DFT results

Task: estimate the transition-state theory on optB88-vdW//r2SCAN+rVV10 result for the reaction O-H* + Hf(NMe2)4 → O-Hf(NMe2)3* + HNMe2 (Hf(NMe2)4 = tetrakis(dimethylamido)hafnium) at a full inhibitor layer of bis(dimethylamino)dimethylsilane (bound by SiMe2(NMe2)2 + H* → SiC4H12N* + C2H7N; 2.0 per nm²) on amorphous TiO2 with 4.1 OH/nm² (1.46 nm² slab cell, gas phase at 10 Pa) (remark: not checked against measurements; from a constrained structure, not a true saddle; one patch of a glass that a learned potential made; the true top may be higher; with estimated vibrations).
Answer: common logarithm of the net per-site reaction rate in s⁻¹ at 150 °C, competition from other reactions ignored -1.5, common logarithm of the net per-site reaction rate in s⁻¹ at 250 °C, competition from other reactions ignored -2.3 and common logarithm of the net per-site reaction rate in s⁻¹ at 350 °C, competition from other reactions ignored -2.9

Q: What does LDA give for an α-In2Se3-type Ga2Se3 monolayer (at -1% biaxial strain, in a form that is polar, but stacked as AbBaC, on the polar form's lattice) (remark: not checked against measurements; the gap closes away from the polar form, so it's sensitive to the k-mesh)?
A: The ΔE_tot w.r.t. the polar polymorph is 15.77 meV per 5-atom cell.

Q: What does r2SCAN give for a freestanding 0.66-nm-thick (112)-oriented thin film of niobium monophosphide (NbP) (I41md) (6 atomic layers thick, inequivalent surfaces, Nb termination on top, current in the [1-10] direction at 300 K) (remark: not checked against measurements; magnetic here, unlike the bulk, perhaps spuriously; functionals differ widely on its moments)?
A: The Sharvin conductance per width GSh/W at a Fermi-level offset of -0.2 eV is 1.71 G₀/nm, the Sharvin conductance per width GSh/W at a Fermi-level offset of -0.1 eV is 1.74 G₀/nm, the Sharvin conductance per width GSh/W at a Fermi-level offset of +0.1 eV is 1.10 G₀/nm and the Sharvin conductance per width GSh/W at a Fermi-level offset of +0.2 eV is 2.51 G₀/nm.

Q: What does PBEsol ΔSCF on HSE06 geometries give for a Si atom (bonded to 3 Si at 2.37 to 2.42 Å; 0.0 Å from the defect's centre; 0.2 Å into the Si from the interface) at a Si dangling bond (backed by three Si) (charge -1; 0.2 Å into the Si from the interface) in a stack of HfSiO4-covered Si(001) (remark: atoms' shifts narrowly missed their lab check; one small model of the interface; the frozen core made Si's shifts 12% too large in test molecules)?
A: The defect-induced shift in the Si 2p binding energy of the same atom is -1.16 eV, the Si 2p core-level shift in the initial-state approximation, with respect to the same atom in the absence of the defect is -0.89 eV and the final-state component of the Si 2p CLS vs. the same atom in the defect-free cell is -0.27 eV.

Task: estimate the r2SCAN result for a Zn atom (neighbours O at 1.91, 1.93 and 1.99 Å; H at 1.73 Å; nearest metal Zn at 2.94 Å; 1.73 Å from the defect) at an O vacancy holding one H (charge -1; as H on metal; the missing O was bonded to 3 In and 1 Zn; nearest metals Zn at 1.9 Å, In at 2.2 Å, In at 2.2 Å, In at 2.8 Å and Zn at 3.5 Å) in amorphous indium gallium zinc oxide with an atomic ratio of In:Ga:Zn = 2:1:1 (remark: not checked against measurements; a learned potential made the glass; it may ionize in a larger cell; metals trap two of the electrons, and in HSE06 such forms are almost never as stable as charge +1; without the cell's charged background, about 0.2 eV higher per unit of positive charge; with the core hole its sign may differ).
Answer: initial-state ΔBE(Zn 1s) vs. the Zn mean in the defect-free film 0.65 eV and defect-induced initial-state shift in the Zn 1s binding energy of the same atom 0.87 eV

Q: What does r2SCAN+rVV10//rev-vdW-DF2 give for the splitting of surface-bound CH2C(CH)CH2 into surface-bound CH2C(C)CH2 and one hydrogen adatom on the (001) face of beta-Mo2N terminated by molybdenum and nitrogen (remark: not checked against measurements; the program warned about an electronic state)?
A: The reaction energy with each species adsorbed separately is -0.10 eV.

Task: estimate the rev-vdW-DF2 result for PtSi(s) formation via PtF6(g) + 5/6 Si3H8(g) → PtSi(s) + 3/2 SiF4(g) + 10/3 H2(g) (remark: this method missed its lab check, putting depositions too far uphill).
Answer: reaction energy from total electronic energies -17.94 eV, Gibbs free energy of reaction at 200 °C and 1 bar partial pressure of each gas -19.38 eV, Gibbs free energy of reaction at 300 °C and 1 bar partial pressure of each gas -19.65 eV and Gibbs free energy of reaction at 400 °C and 1 bar partial pressure of each gas -19.93 eV

Task: estimate the a collision-limit estimate on ωB97M(2)//PBE0-D3(BJ) result for the gas-phase reaction AuCl(PF3) → AuCl + PF3 (remark: not checked against measurements).
Answer: upper limit of log10 k∞ (k∞ in s⁻¹) at 200 °C -6.7, upper limit of log10 k∞ (k∞ in s⁻¹) at 300 °C -2.3 and upper limit of log10 k∞ (k∞ in s⁻¹) at 400 °C 0.7

Q: What does r2SCAN give for an O atom (bonded to 1 In, 1 Ga and 1 Zn; 3.39 Å from the defect) at an O vacancy (charge 0; the missing O was bonded to 2 Ga and 1 Zn; nearest metals Ga at 1.5 Å, Ga at 1.6 Å, Zn at 2.1 Å, Zn at 3.4 Å and Ga at 3.5 Å) in amorphous indium gallium zinc oxide with an atomic ratio of In:Ga:Zn = 1:2:1 (remark: such values missed their lab check; a learned potential made the glass)?
A: The C_Q(¹⁷O) is 4.95 MHz and the asymmetry parameter η of the electric field gradient tensor is 0.77.

Task: estimate the r2SCAN on r2SCAN+rVV10 geometries result for a surface Mo atom (bonded to 10 Mo, and to C of the adsorbate; level with the adsorbate-free surface's top heavy atom) beside intact adsorbed CO on bare Mo(110) (coverage 0.89 per nm²).
Answer: ground-state QTAIM charge of Mo 0.32 e and final-state partial charge on Mo from Bader analysis, including the charge of the core hole -0.15 e

Task: estimate the ωB97X-D3(BJ) result for the gas-phase reaction Ru(C2H5)Cp(CO)2 + SiH(NH2)3 → RuH(C2H5)(CO)2 + Si(NH2)3(cyclo[CHCHCHCHCH]) (second reactant: a molecular model of a hydride on nitride; surface modeled: silicon nitride).
Answer: length of the first reactant's ruthenium–carbon bond undergoing reaction 2.25 Å, Mayer bond order of the reacting Ru-C bond in the first reactant 1.82, first reactant's Hirshfeld charge on ruthenium 0.33 e, second reactant's reacting Si–H bond length 1.49 Å, MBO(Si–H) for the reacting bond in the second reactant 0.95 and Hirshfeld charge on Si in the second reactant 0.42 e

Q: What does PBE0-D3(BJ) give for the gas-phase reaction Ge(hfac)2 + H2O → Ge(OH)(hfac) + Hhfac (hfac: hexafluoroacetylacetonato) (remark: not checked against measurements; the saddle lies below the separated products; the reactants first form a complex; the barrier from the reactants' complex may be much higher)?
A: The apparent enthalpy barrier of the single step at 298 K, relative to infinitely separated reactants is -13.1 kJ mol⁻¹ and the entropy of the transition state relative to the separated reactants at 298 K and 1 bar, single step is -157 J/(mol K).

Q: What does r2SCAN give for interstitial H in a non-crystalline In-Ga-Zn mixed oxide (In:Ga:Zn = 1:1:4 by moles of metal) (mean value over samples) (remark: a learned potential made the glass; not checked against measurements; the RPA puts such levels lower in energy)?
A: The depth of the (+1/-1) level below the conduction band edge with each charge state at its most stable site and only the hydride counted at -1 is -0.96 eV.

Task: estimate the scalar-relativistic MP2 result for an isolated N⁰–Na⁰ atom pair (lowest electronic state obtained, classical binary collision, repulsive part of the potential only, energy in the centre-of-mass frame) (remark: not checked against measurements).
Answer: momentum-transfer cross section at 100 eV 1.60 Å², momentum-transfer cross section at 300 eV 0.829 Å², momentum-transfer cross section at 1000 eV 0.350 Å² and momentum-transfer cross section at 3000 eV 0.123 Å²

Q: What does LDA give for Ti-site-substituted SrTiO3 in the perovskite structure (5 Zr per 8 f.u.) (SQS, no configurational averaging, zero stress, space group: P1, pseudocubic axes: a ≤ b ≤ c) (remark: the same calculation in r2SCAN+rVV10 missed its lab check; the cell is polar, so this may be a frozen ferroelectric's response; omits the quantum motion that keeps real SrTiO3 non-polar)?
A: The a-axis soft-mode frequency is 235 cm^-1, the soft-mode frequency ωs in the b direction is 74 cm^-1, the frequency of the soft mode polarized along c is 69 cm^-1, the fractional soft-mode contribution to ε_ion along a is 0.08, the b-axis soft-mode contribution normalized to the b-axis ionic dielectric constant is 0.14 and the proportion of the ionic dielectric response along c arising from the soft phonon is 0.12.

Task: estimate the r2SCAN+rVV10 result for individual Mg atom on a free-standing 1H-WSe2 membrane with a single-atom W vacancy (remark: this method missed its lab check).
Answer: −ΔE_ads at the most stable site, relative to the free atom 4.99 eV, E_f at the lowest-energy site (μ_Mg = bulk Mg) -3.17 eV and energy of the lowest-energy site referenced to the adatom on the pristine sheet -4.72 eV

Q: What does r2SCAN give for a Zn atom (bonded to 3 O and 1 H; to 4 O without the defect; 1.89 Å from the defect) at an O vacancy holding one H (charge +1; as H on metal; the missing O was bonded to 2 In and 1 Zn; nearest metals Zn at 1.9 Å, In at 1.9 Å, In at 2.1 Å, Zn at 3.4 Å and Zn at 3.5 Å) in amorphous InZnO_x (In/Zn = 1/1) (remark: such values missed their lab check; a learned potential made the glass)?
A: The QCC C_Q for Zn-67 is 35.4 MHz and the asymmetry parameter η of the electric field gradient tensor is 0.01.

Q: What does LDA give for wurtzite-type AlN with scandium on 16.7% of the cation sites, segregated to every second (0001) plane (Al40Sc8N48 supercell, zero stress) (remark: the same calculation in HSE06 missed its lab check)?
A: The computed bandgap (counting any defect levels) is 3.68 eV.

Task: estimate the r2SCAN-D4//ωB97X-D3(BJ) result for gaseous GaH3(NMe3) (name: trihydrido(trimethylamine)gallium) (remark: not checked against measurements; the ion is at best metastable; a dipole-bound anion wouldn't show in this basis).
Answer: adiabatic EA (anion relaxes to weakly associated fragments) -0.50 eV

Q: What does r2SCAN+rVV10 give for an Rh_2 cluster adsorbed on the α-cristobalite SiO2(101) surface at a coverage of 4.9 single silanols/nm² (lowest-energy flat-lying configuration)?
A: The shortest intracluster Rh–Rh distance is 2.34 Å, the shortest bond length to surface H is 2.07 Å, the cluster net charge from Bader analysis is 0.06 e, the Σm_Hirshfeld over the cluster atoms (spin only) is 1.9 μB and the adhesion energy from a single-point free-cluster reference at the supported geometry (positive if bound) is 1.49 eV.

Task: estimate the PBEsol on rescaled r2SCAN geometries result for the In_Ag–Pd_Ag defect pair in metallic silver (Ag) (Fm-3m) (supercell with 108 lattice sites) (remark: not checked against measurements; only an order of magnitude, with no vibrational entropy).
Answer: base-10 logarithm of the mass-action constant for pair formation at 100 °C (dilute solution, concentrations per host atom) 2.6 and base-10 logarithm of the mass-action constant for pair formation at 400 °C (dilute solution, concentrations per host atom) 1.9

Task: estimate the RPBE//rev-vdW-DF2 result for the reaction NH3* + Cl* → NH2* + HCl* on Ni-terminated δ-Ni2Si(100) (axes b < a < c).
Answer: ETS − EIS, with the reactants adsorbed separately as the initial state 1.50 eV

Task: estimate the HISS result for a vacancy–H defect pair (V(O)–H(i)) in bixbyite diindium trioxide (M_tot = 1 μ_B at q = +2, M_tot = 0 μ_B at q = +1, metastable state at q = +1) (remark: one charge is never the lowest (negative U); the pair isn't bound at some charges; the host also self-traps holes; such values missed their lab check).
Answer: FWHM at 0 K of the luminescence from hole capture by a centre of charge +1 0.42 eV

Q: What does r2SCAN+rVV10 + transition-state theory with a kT/h prefactor give for a Si dangling bond (backed by three Si, a centre of the Pb family) near the interface of SiO2 on Si(110) (0.9 Å into the Si from interface 1, total charge 0, reaction: Si• + H2O → Si-OH + H) (remark: one path at one site in one model; the bonds that change differ from those named; the released atom ends up bonded, not free; not checked against measurements)?
A: The log10(k_rev/s⁻¹) with zero-point energy correction at 125 °C is 2.1 and the log10(k_rev/s⁻¹) with zero-point energy correction at 400 °C is 6.8.

Task: estimate the r2SCAN+rVV10 result for O2 on Se's site in free-standing monolayer PdSe2 (pentagonal) (remark: a lower bound, as the guest's own compounds aren't counted; not checked against measurements).
Answer: formation energy of the neutral defect under Se-rich conditions, with μ_O referenced to O2 gas -0.60 eV and formation energy of the neutral defect under Pd-rich conditions, with μ_O referenced to O2 gas -0.86 eV

Q: What does optB88-vdW//rev-vdW-DF2 give for SiHCH3* → CH3* + SiH* on the Si-terminated ZrSi2(021) surface (c < a < b) (remark: not checked against measurements)?
A: The reaction energy with each species adsorbed separately is -0.37 eV.

Q: What does r2SCAN+rVV10 give for the etch step (*Ge)(*Si)(*SiCl)SiCl + HCl(g) → (*Ge)(*SiCl)SiCl2 + *SiH (HCl breaking the Si-Si back bond; Ge in place of one of the site's Si neighbours) on Cl-terminated Si(100)-(2×1) (one Cl per dimer atom) (1.18 nm² surface cell)?
A: The bond length d_Si–Cl in the product for the bond formed in the reaction is 2.05 Å and the bond length d_Si–H in the product for the bond formed in the reaction is 1.49 Å.

Q: What does r2SCAN+rVV10 give for a Cl atom (in Cl3Si; bonded to Si) of the adsorbed product of the step O-H* + SiCl4 → O-SiCl3* + HCl on hydroxylated m-ZrO2(-111) at a bridging OH coverage of 4.5 nm⁻² (adsorbate coverage of 0.75 per nm²) (remark: the product may have lower forms)?
A: The d(Cl–Si) is 2.03 Å and the z − z(top heavy atom of the adsorbate-free surface) is 3.4 Å.

Task: estimate the transition-state theory on optB88-vdW//r2SCAN+rVV10 result for tricarbonyl(trimethylenemethane)ruthenium adsorbed on amorphous Ta2O5 with 4.7 OH/nm² (1.27 nm² slab cell, gas phase at 10 Pa) (remark: not checked against measurements; one patch of a glass that a learned potential made; the slab has a lower form).
Answer: base-10 logarithm of the equilibrium fractional coverage of the intact adsorbate at 250 °C, without reactions -4.2

Q: What does r2SCAN-D4//ωB97X-D3(BJ) give for the gas-phase dissociative electron attachment e⁻ + TaMe5 → TaMe4 + CH3⁻ (remark: not checked against measurements; a structure keeps a stray imaginary mode)?
A: The thermodynamic threshold energy at 0 K is 2.38 eV.

Q: What does r2SCAN+rVV10//rev-vdW-DF2 give for the reaction HCl* + O* → OH* + Cl* on Ru/Si-terminated CsCl-type RuSi(110) (remark: not checked against measurements)?
A: The reaction energy with each species adsorbed separately is -0.57 eV.

Task: estimate the r2SCAN+rVV10 result for the reaction InCH3(g) + H* → InH(CH3)* (insertion in a surface bond) at a surface Ga atom on H-covered GaN(0001) surface (0.75 ML H coverage, 1.05 nm² surface cell) (remark: not checked against measurements).
Answer: activation energy from the adsorbed state 1.71 eV and transition-state energy relative to the separated reactants -0.65 eV